Computed values

When magnesium at the scandium position in hexagonal ScAs (P63/mmc, no. 194) (1 in 16) is calculated with PBEsol, the substitution energy E_sub is 2.1 eV.
We ran PBEsol on a neutral tin antisite on the iridium site in tetragonal Sr3Ir4Sn4 (I-42m, no. 121) (33-atom cell) and found that its D(E) averaged from about 0.4 eV below to about 0.4 eV above EF is 0.350 states/eV per atom.
When the monoclinic Fe2Ni5(001) surface (C2/c, no. 15) (12.7 Å film) is calculated with MACE-MPA-0 (machine-learned potential), the surface energy per unit area is 2.6 J/m2.
When the orthorhombic MgB2C2(001) surface (Pnnm, no. 58) (9.7 Å film) is calculated with HSE06, the average nearest-neighbor distance is 1.646 angstrom, the slab thickness between the outermost nuclei is 8.953 angstrom and the shortest interatomic distance is 1.397 angstrom.
We ran HSE03+SOC on Nb4Ru (C2/m) and found that its theoretical band gap Eg is 0.0 eV.
When tetragonal SrMg2PtIn (I4mm, no. 107) is calculated with r2SCAN, the D(E) averaged from about 0.4 eV below to about 0.4 eV above EF is 0.502 states/eV per atom.
When a neutral vacancy on the cadmium sublattice (site 6 of 6) in trigonal Cd6S2SeTe3 (P3m1, no. 156) (36-atom cell, from the pure elements) is calculated with r2SCAN, the ΔEf is 3.2 eV.
We ran SevenNet-0 (machine-learned potential) on the cubic Ti2FeIr(110) surface (Fm-3m, no. 225) (6.4 Å film) and found that its surface energy per unit area is 1.6 J/m2.
When the (100) surface of YMn2Si2 (I4/mmm) (3.8 Å film) is calculated with PBEsol, the magnetic moment per atom is 1.1 μB/atom.
We ran LDA on rhombohedral SrGe2As2 (R-3m, no. 166) and found that its volume is 23 Å³/atom.
We ran HSE06 on the (110) surface of Zr3Pd5 (P4/mmm) (4.9 Å film) and found that its E_vac − EF is 4.0 eV.
We ran HSE06 on orthorhombic Cu2Pd4AuSn (Amm2, no. 38) and found that its volume is 15 Å³/atom.